At the revPBE level, Al<sub>3</sub>GaNi<sub>2</sub> [#47] (3 GPa) shows a N(E) within ~0.2 eV of E<sub>F</sub> of 0.503 states/eV per atom.
At the DFT-PBE level, CoSi2 [P-3m1] shows a N(E) within ~0.2 eV of E<sub>F</sub> of 0.574 states/eV per atom.
According to DFT-PBEsol, WZrTe<sub>8</sub> [#89] (-1% isotropic strain within the (110) plane) has a N(E) within ~0.2 eV of E<sub>F</sub> of 0.281 states/eV per atom, a strain energy E<sub>s</sub> of 1.679 meV per atom and a mean biaxial stress (tension positive) of -0.899 GPa.
According to AM05, KTiSe2 [R3m] (-4.5% biaxial strain in the (0001) plane) has a N(E) within ~0.2 eV of E<sub>F</sub> of 0.585 states/eV per atom, a Fermi velocity averaged over the Fermi surface of 3.265 10⁵ m/s and a largest local magnetic moment (spin contribution) of 0.000 μB.
At the DFT-PBEsol level, Co2NiCu2Al5 [P4mm] (+1.5% biaxial strain in the (001) plane) shows a N(E) within ~0.2 eV of E<sub>F</sub> of 0.376 states/eV per atom, a spin polarisation near the Fermi level of 9.76 %, a largest local magnetic moment (spin contribution) of 0.466 μB, a strain energy E<sub>s</sub> of 3.371 meV per atom and a mean biaxial stress (tension positive) of 2.883 GPa.
According to DFT-PBE, WZrK<sub>2</sub>O<sub>6</sub> [#123] ((100)-plane biaxial strain: -2.4%, cell clamped out of plane) has a N(E) within ~0.2 eV of E<sub>F</sub> of 0.110 states/eV per atom, a strain energy E<sub>s</sub> of 20.16 meV per atom and a mean biaxial stress (tension positive) of -10.72 GPa.
According to optB88-vdW, 1T-NbTe2 [P-3m1] has a N(E) within ~0.2 eV of E<sub>F</sub> of 0.704 states/eV per atom and a Fermi velocity averaged over the Fermi surface of 4.099 10⁵ m/s.
At the DFT-PBEsol level, HfZr2TiSi4 [Pmm2] (at 9 GPa) shows a N(E) within ~0.2 eV of E<sub>F</sub> of 0.467 states/eV per atom.
According to optB88-vdW, Al<sub>2</sub>AsSb [#115] has a N(E) within ~0.2 eV of E<sub>F</sub> of 0.363 states/eV per atom.
At the DFT-PBEsol level, Co2Pd [P-3m1] shows a N(E) within ~0.2 eV of E<sub>F</sub> of 0.849 states/eV per atom, a Fermi velocity averaged over the Fermi surface of 3.827 10⁵ m/s, a spin polarisation near the Fermi level of -59.45 % and a largest local magnetic moment (spin contribution) of 1.751 μB.
At the DFT (r2SCAN) level, a sheet of NbZrS2Te2 shows a N(E) within ~0.2 eV of E<sub>F</sub> of 0.562 states/eV per atom.
According to r2SCAN+D3(BJ), GaAgOS [#25] (-3.6% isotropic strain within the (010) plane) has a N(E) within ~0.2 eV of E<sub>F</sub> of 0.084 states/eV per atom.